Within r²SCAN+rVV10, VO(OH) (vanadium oxyhydroxide) (P21/c) (remark: the magnetic order is undecided) is found to have a largest atomic magnetic moment of 1.53 μ_B, a magnetization of 0.72 T, a magnitude of the spin polarization at the Fermi level of 100 % and a lowest energy among non-FM spin configurations, referenced to FM of 3 meV per magnetic atom.